Simulation summary

Within PBE0-D3(BJ)//ωB97X-D3(BJ), the gas-phase reaction Hf(CH3)2Cp2 + SiCl(OSiH3)3 → Hf(CH3)2CpCl + Si(OSiH3)3(cyclo[CHCHCHCHCH]) (second reactant: a molecular model of a chloride; surface modeled: silica) (remark: not checked against measurements) is found to have a ΔHTS (298 K, singlet, step 2 of 2, vs. separated reactants) of 129.6 kJ/mol.
Within PW6B95-D3(BJ)//ωB97X-D3(BJ), the gas-phase ligand exchange Ru(CH2CHCH2)2(cod) + AlCl3 → Ru(CH2CHCH2)(cod)Cl + Al(CH2CHCH2)Cl2 (cod: 1,5-cyclooctadiene) (remark: not checked against measurements) is found to have a ΔHTS (298 K, singlet, step 1 of 2, vs. separated reactants) of 3.6 kJ/mol.
Within CCSD(T)//ωB97X-D3(BJ), the gas-phase protolysis Ta(OH)3I2 + H2O → Ta(OH)4I + HI (remark: the same calculation in ωB97M-V missed its lab check on activation energies; its basis overbinds saddles with such heavy atoms, so the barrier is probably too low) is found to have a ΔHTS (298 K, singlet, step 1 of 2, vs. separated reactants) of -18.9 kJ/mol.
Within PBE0-D3(BJ)//ωB97X-D3(BJ), the silylation channel of the gas-phase IrCl3 + SiH2Cl2 reaction leading to Ir(SiHCl2)Cl2 + HCl (remark: not checked against measurements; strong spin-orbit coupling is left out) is found to have an enthalpy of the transition state at 298 K relative to the separated reactants for step 2 of 2 on the triplet pathway of -66.8 kJ/mol.
the gas-phase ligand exchange Pt(CH3)3Cp + AlCl3 → Pt(CH3)3Cl + AlCpCl2 was studied in ωB97M-V//ωB97X-D3(BJ) (remark: not checked against measurements), where its ΔHTS (298 K, singlet, step 1 of 2, vs. separated reactants) equals -14.4 kJ/mol.
Within ωB97M-V//ωB97X-D3(BJ), the oxidative addition reaction Mo(CH2CHCHCH2)2 + SiH2Cl2 → Mo(CH2CHCHCH2)2(SiH2Cl)Cl in the gas phase (remark: this method missed its lab check on activation energies) is found to have a ΔHTS (298 K, singlet, step 2 of 2, vs. separated reactants) of -100.5 kJ/mol.
Within r2SCAN-D4//ωB97X-D3(BJ), the gas-phase protolysis Ru(CH3)Cp(CO)2 + HBr → RuCpBr(CO)2 + CH4 (remark: the same calculation in ωB97M-V missed its lab check on activation energies) is found to have a ΔHTS (298 K, singlet, step 1 of 2, vs. separated reactants) of 62.7 kJ/mol.
Within PBE0-D3(BJ)//ωB97X-D3(BJ), the gas-phase ligand exchange Sc(Me-amd)Cp2 + SiH2Cl2 → ScCp2Cl + SiH2ClN(C(CH3)(NCH3))(CH3) (Me-amd: N,N'-dimethylacetamidinate) (remark: not checked against measurements) is found to have a ΔHTS (298 K, singlet, step 2 of 2, vs. separated reactants) of 8.3 kJ/mol.